1. SnSi2P3 [P1]: LDA (remark: doubtful: it includes the strain energy of another functional's geometry) E_mix (ref. SiP and SnP, both R3m) 21.18 meV atom⁻¹